Calculated properties

- Ti2CN (Pmm2): TPSS (remark: doubtful: it includes the strain energy of another functional's geometry) energy relative to the Pmmm ordering -10.31 meV per atom
- IrNi2Cu (I4/mmm, no. 139): SCAN (remark: doubtful: it includes the strain energy of another functional's geometry) energy relative to the Pmmm ordering -14.31 meV per atom
- IrRh (Pmm2): r2SCAN (remark: doubtful) energy relative to the Pmmm ordering -10.37 meV per atom
- SnPb3SSe2Te (Fmm2, no. 42): PBEsol energy relative to the Pmmm ordering 6.311 meV per atom